Formula; Space group; System; Method; Remark; Isotropic ¹⁸³W hyperfine coupling a [MHz]
monoclinic HfO2; P21/c, monoclinic; tungsten-for-hafnium substitution paired with a silicon-for-hafnium substitution, charge -1, spin 1/2, about C1 symmetry, nucleus: W with 7 O at 2.04 to 2.18 Å, part of the defect and with the most spin; hybrid DFT (HSE06); "transition-metal guests' couplings missed their lab check; may be spin-contaminated; much of the isotropic part may be the PAW potential's error; the PAW potential made test molecules' isotropic parts too large; the orbital term is left out, and may be large; the isotropic part lacks core polarization; in a test radical the isotropic part was over 25% off the all-electron value"; -360